{"compound": "low-density a-InGaZnO₄ model with ρ = 5.53 g·cm⁻³", "system": "Zn atom (neighbours O at 2.01, 2.06, 2.11, 2.16 and 2.28 Å; nearest metal Zn at 2.91 Å; 5.28 Å from the defect) at an O vacancy holding one H (charge 0; as H on metal; the missing O was bonded to 1 In, 1 Ga and 2 Zn; nearest metals Ga at 1.9 Å, Zn at 2.0 Å, In at 2.2 Å, Zn at 2.7 Å and Ga at 3.5 Å)", "method": "LAK on r2SCAN geometries", "remark": "a learned potential made the glass; it may ionize in a larger cell; this form is never the stable one in HSE06", "local s spin magnetization inside the PAW sphere [electrons]": 0.006, "spin-up minus spin-down p occupancy of the atom's PAW sphere [electrons]": 0.004, "spin-up minus spin-down d occupation in the atom's PAW sphere [electrons]": 0.001}